Computed values

We ran HSE06 + SOC on the In₀.₁₂₅Al₀.₅Ga₀.₃₇₅As₀.₉₃₇₅P₀.₀₆₂₅–GaAs heterointerface, (001) orientation, at the in-plane lattice constant of GaAs and found that its electron barrier from the first layer into the second is -0.305 eV, its hole barrier from the first layer into the second is -0.275 eV, its theoretical first layer's gap is 1.885 eV and its theoretical second layer's gap is 1.304 eV.
When the GaAs₀.₅Sb₀.₅–AlAs₀.₅Sb₀.₅ heterointerface, (001) orientation, at the in-plane lattice constant of GaP₀.₃₁₂₅Sb₀.₆₈₇₅ is calculated with HSE06 + SOC, the electron barrier from the first layer into the second is 0.387 eV, the hole barrier from the first layer into the second is 0.462 eV, the theoretical first layer's gap is 0.715 eV and the theoretical second layer's gap is 1.565 eV.
We ran HSE06 + SOC on the Ge–Al₀.₉₃₇₅Ga₀.₀₆₂₅As heterointerface, (110) orientation, at the in-plane lattice constant of GaAs (remark: this method failed a lab check: barrier for electrons) and found that its electron barrier from the first layer into the second is 0.047 eV.
We ran HSE06 + SOC on In0.25Al0.4375Ga0.3125N/In0.25Ga0.75N on ZnO(0001) and found that its electron barrier from the first layer into the second is -0.423 eV, its theoretical first layer's gap is 2.896 eV and its theoretical second layer's gap is 2.291 eV.